DFT results

| crystal | system | method | remark | ¹⁷O quadrupole coupling constant (C_Q) [MHz] |
|---|---|---|---|---|
| InGaZnO4 in a low-density amorphous state at 5.53 g/cm³ | O atom (bonded to 1 In, 1 Ga and 2 Zn; 3.79 Å from the defect) at an O vacancy (charge +2; the missing O was bonded to 1 Ga and 2 Zn; nearest metals Zn at 2.3 Å, Ga at 2.3 Å, Ga at 3.0 Å, Zn at 3.2 Å and Ga at 3.8 Å) | LAK on r²SCAN geometries | such values missed their lab check; a learned potential made the glass; includes a lasting rearrangement of the glass | 1.95 |